{"formula": "Al3NbMo4", "sg": "P4/mmm, No. 123", "case": "-1% (100) biaxial strain", "xc": "DFT (LDA)", "density of states N(E) averaged over approximately EF ± 0.2 eV [states/eV per atom]": 0.586}
{"formula": "Zr2TaS5Te", "sg": "Cm, No. 8", "case": "-0.5% (001) biaxial strain", "xc": "r2SCAN+D3(BJ)", "remark": "doubtful", "density of states N(E) averaged over approximately EF ± 0.2 eV [states/eV per atom]": 0.396}
{"formula": "MnNi6Al", "sg": "P4/mmm, No. 123", "case": "at the lattice parameters of MnNi6In", "xc": "MS1", "density of states N(E) averaged over approximately EF ± 0.2 eV [states/eV per atom]": 0.416, "spin polarisation in the vicinity of the Fermi level [%]": -4.62, "largest single-site spin moment (m_max) [Bohr magnetons]": 3.750}
{"formula": "TaNbSe8", "sg": "P422", "xc": "TPSS", "density of states N(E) averaged over approximately EF ± 0.2 eV [states/eV per atom]": 0.254}